Simulation summary

1. Pca2_1 Hf0.5Zr0.5O2:(Al,Gd) with 3.12% Al and 3.12% Gd on the cation sublattice and 1.56% charge-compensating V_O on the O sublattice, stress-free, one quasi-random Hf15Zr15AlGdO63 cell: r2SCAN+rVV10 effective coordination number of Gd 6.8, d_mean(Gd), bond length 2.290 Å, effective coordination number of O 3.3, d_mean(O), bond length 2.125 Å